Calculated properties

| Crystal | Method | Remark | Result |
|---|---|---|---|
| pyrochlore-type La2Zr2O7(110) with a cubic LaPt2(110) overlayer | r²SCAN+rVV10 | this method failed a lab check: work of separation | work of separation (WoS) 1.07 J/m^2 |
| interface between a-Al0.8La0.2O1.09N0.27 and GaN | dielectric-dependent PBE0 | a learned potential made the glass | calculated forbidden gap width of the dielectric 5.295 eV |